Simulation summary

[r²SCAN] AlFe5W2B2 in P4/mbm: average W Bader charge = 0.76 e, average Fe Bader charge = -0.46 e, average Al Bader charge = 2.00 e, average B Bader charge = -0.61 e
[r²SCAN] NiRhPdSn in I-4m2: N(E_F) including spin-orbit coupling = 0.65 per eV per atom
[r²SCAN] Zn3LiF8 in Cm: volume per atom = 12.9 Å^3/atom
[HSE] Ti2CBr2 in R-3m: computed E_gap = 0.00 eV
[r²SCAN+U+rVV10] Sn2CrKCl8 in P-1: average Bader volume of K = 22.2 Å^3, average Bader volume of Cr = 9.1 Å^3, average Bader volume of Sn = 23.8 Å^3, average Bader volume of Cl = 29.6 Å^3
[r²SCAN] CsClO3 in R3m: band gap pressure coefficient = -78.8 meV/GPa, computed band gap volume deformation potential = 1.38 eV, computed direct-gap volume deformation potential a_V = 1.38 eV, bulk modulus (K) = 17.5 GPa
[r²SCAN+rVV10] LiSbBr6 in C2/m: Sb NQCC (absolute value) = 8.14 MHz, maximum antimony nuclear quadrupole resonance (NQR) frequency = 2.36 MHz
[r²SCAN+U] WPuTlO6 in Imma: abs(m_spin) on Pu (SOC) = 2.57 Bohr magnetons, net spin magnetic moment including spin–orbit interaction = 2.84 μB per formula unit